Computed values

r2SCAN run on Ni2Al3 [P-3m1], gallium replacing aluminum (Ga_Al), the lowest of the inequivalent sites finished: Bader charge on Ga = -0.04 e, local magnetic moment on Ga = 0 Bohr magnetons, V_rel = -0.2 Å³, nearest Ga–Ni separation = 2.43 Å, nearest Ga–Al separation = 2.71 Å
r2SCAN run on Ni3Si (trinickel silicide) [Pm-3m], gallium replacing nickel (Ga_Ni) finished: Bader charge on Ga = 0.40 e, local magnetic moment on Ga = 0 Bohr magnetons, V_rel = 3.9 Å³, nearest Ga–Ni separation = 2.42 Å, nearest Ga–Si separation = 2.61 Å